Formula & Space group & Method & Remark & Pugh's ductility index (B/G) & Longitudinal acoustic velocity [km/s] & Shear-wave speed c$_s$ [km/s] & Average sound velocity [km/s] & T$_{Debye}$ [K] & Minimal lattice thermal conductivity (k$_{min}$) [W m-1 K-1] \\
\hline
Cr6AlSi & Pm-3 & DFT-r2SCAN & metallic, and in good metals electrons carry most of the heat & 0.69 & 6.35 & 4.47 & 4.85 & 624 & 1.6 \\
Pt5ZnGe & P4/mmm & DFT-r2SCAN & metallic, and in good metals electrons carry most of the heat & 2.91 & 4.30 & 2.09 & 2.35 & 280 & 0.75 \\